ωB97X-D3(BJ) gives gaseous Al(tBu)3⁻ (doublet, anion of: tris(tert-butyl)aluminium) a Hirshfeld partial charge on aluminum of 0.20 e, a Hirshfeld charge on each tert-butyl ligand of -0.40 e, a Hirshfeld ρ_s(Al) of 0.63 and a Hirshfeld spin population on each tert-butyl ligand of 0.12.
DFT (r2SCAN) predicts that zinc on the gallium sublattice at the As-core 30° Shockley partial dislocation in cubic GaAs (gallium arsenide) (F-43m, cubic) (Burgers vector 1/6⟨112⟩, line along ⟨110⟩, glide plane (111), core structure: glide set, with its core atoms paired along the line, one defect per 16.0 Å of line) has a nearest-neighbor distance of Zn at the dislocation core, charge state -1 of 2.45 Å, a q_Löwdin(Zn) at the dislocation core, defect charge q = -1 of 1.24 e, a lowest-energy site to core center distance (q = -1) of 1.8 Å and a ΔV/V (Voronoi) of its most favorable site in the clean core (q = -1) of 8.4 %.